DFT results

r²SCAN (VASP) run on Si (Fd-3m), boron replacing silicon at the intrinsic stacking fault on the (111) plane, charge state -1 (remark: not checked against measurements; may be wrong, to judge by measurements) finished: segregation energy at the site closest to the fault plane (negative = bound) = 0.061 eV, segregation energy at the lowest-energy site near the fault (negative = bound) = 0.002 eV
LAK on r²SCAN geometries run on amorphous InGaZnO4, In atom (with a share of the trapped electrons; neighbours O at 2.13, 2.13, 2.15 and 2.34 Å; nearest metal In at 2.92 Å; 5.3 Å from the defect) at interstitial H (charge -1; as a hydroxyl; nearest metals Zn at 2.4 Å, Ga at 2.6 Å, In at 2.6 Å, In at 2.9 Å and Zn at 3.2 Å) (remark: such values missed their lab check, which had only other elements; a learned potential made the glass; it may ionize in a larger cell; metals trap two of the electrons, and in HSE06 such forms are almost never as stable as charge +1; includes a lasting rearrangement of the glass) finished: C_Q (e²qQ/h) of ¹¹⁵In = -141 MHz, electric field gradient asymmetry parameter = 0.40